Pt2TiSe3S3, nanosheet; r2SCAN+D3(BJ) (remark: doubtful); conduction band minimum below the vacuum level: 5.51 eV
boron nitride, nanosheet, strained +3% along both in-plane axes; HSE06; conduction band minimum below the vacuum level: 1.03 eV
Sn2SeS3, nanosheet, strained +3% along both in-plane axes; HSE06@PBE; conduction band minimum below the vacuum level: 5.22 eV
magnesium cadmium chloride (MgCdCl4), nanosheet, strained +1.5% along both in-plane axes; HSE06@PBE; conduction band minimum below the vacuum level: 3.22 eV
lead(II) oxide, nanosheet; PBE0@PBE; conduction band minimum below the vacuum level: 1.60 eV
zirconium tin sulfide (ZrSnS4), nanosheet, uniaxial strain ε_yy = +2%, y in-plane and ⊥ shortest lattice vector; LDA; conduction band minimum below the vacuum level: 6.54 eV
PbTiCl3I3, sheet, +0.8% biaxial strain in its plane; HSEsol; conduction band minimum below the vacuum level: 4.80 eV
vanadium(V) oxide, nanosheet, strained -0.75% along both in-plane axes; revPBE; conduction band minimum below the vacuum level: 6.87 eV
MoSSe, nanosheet, strained +1.5% along both in-plane axes; PBEsol; conduction band minimum below the vacuum level: 4.18 eV
InSe, sheet; HSE06@PBE; conduction band minimum below the vacuum level: 4.00 eV
In2Ga4Se3S3, sheet, +6% uniaxial strain along a shortest lattice vector, other dimensions held; PBEsol (remark: doubtful); conduction band minimum below the vacuum level: 4.53 eV
Al2PBr, nanosheet; HSE06@PBE; conduction band minimum below the vacuum level: 4.13 eV